Simulation summary

Formula & Symmetry & System & Functional & Remark & Result \\
\hline
Cu1 H1 Se1 & P$\bar{1}$, triclinic & - & r2SCAN+D3(BJ) & without LO-TO splitting & maximum zone-center phonon frequency (no LO-TO splitting) 4285 cm^-1 \\
BiSb3SeTe5 & Cm & - & r2SCAN+D4 & - & hole conductivity effective mass (directional harmonic mean) 0.150 m₀; mixing enthalpy with respect to C2/m Sb$_{4}$SeTe$_{5}$ and C2/m Bi$_{4}$SeTe$_{5}$ 3.880 meV atom⁻¹ \\
Ba1 La1 Nb1 O6 Zn1 & P1, triclinic & - & PBEsol & doubtful & hole conductivity effective mass (directional harmonic mean) 0.912 m₀ \\
Ag1 Cu5 & P4/mmm, tetragonal & - & HSE06 & - & heat of formation 0.0 eV/atom \\
Cs2SrFeO6 & Fm-3m & - & PBEsol & not the ground state; doubtful & heat of formation -1.3 eV/atom \\
Ag1 Ge1 Sb1 & P6$_{3}$mc, hexagonal & - & MACE-MPA-0 (machine-learned potential) & - & Hill-averaged shear modulus G$_{H}$ 8.00 GPa; E$_{VRH}$ 22.62 GPa; stiffness matrix element C11 52.39 GPa; stiffness matrix element C12 36.23 GPa; stiffness matrix element C13 41.69 GPa; stiffness matrix element C33 49.98 GPa \\
ordered Sn$_{0.2}$Ge$_{0.1}$Si$_{0.7}$ & R3m, rhombohedral & - & HSE06 & - & calculated lowest direct band-gap energy E$_{dir}$ 0.784 eV \\
Al2 In3 N2 P3 & R3m, rhombohedral & - & PBEsol & - & heat of formation -0.2 eV/atom \\
Mo1 P2 & Fd$\bar{3}$m, cubic & - & HSE06 & - & heat of formation 0.6 eV/atom \\
Ag1 Mo3 Nb1 Ta1 & Cmm2, orthorhombic & - & r2SCAN & - & calculated density 11.17 g/cc; nearest-neighbor distance averaged over all atoms 2.746 angstrom; lattice parameter a 3.228 angstrom; b 4.444 angstrom; c lattice constant 13.88 angstrom; average of the 14 shortest interatomic distances from the Ag site 2.992 angstrom \\
Mg1 Pd1 Rh1 Y1 & F$\bar{4}$3m, cubic & - & r2SCAN & - & heat of formation -0.8 eV/atom \\
Ag2 La1 & I4/mmm, tetragonal & - & optB88-vdW & without LO-TO splitting & maximum zone-center phonon frequency (no LO-TO splitting) 136 cm^-1 \\
Mo1 Nb1 P3 Ta1 & R3, rhombohedral & - & r2SCAN & - & heat of formation -0.9 eV/atom \\
Ga1 Li1 O4 Zn2 & I$\bar{4}$2m, tetragonal & - & r2SCAN & - & calculated density 4.971 g/cc; nearest-neighbor distance averaged over all atoms 1.904 angstrom; lattice parameter a 4.515 angstrom; c lattice constant 8.895 angstrom; average of the 4 shortest interatomic distances from the Ga site 1.861 angstrom \\
V6AlGa & Pm-3 & - & WC & - & electronic DOS in a window of about ±0.2 eV centered on the Fermi energy 1.856 states/eV per atom \\
AuCu2SbS4 & I-42m & +2% uniaxial strain along [001] & PET-MAD-S 1.6 (machine-learned potential) & - & lowest optical phonon frequency at Γ (imaginary shown as negative) -31.37 cm^-1 \\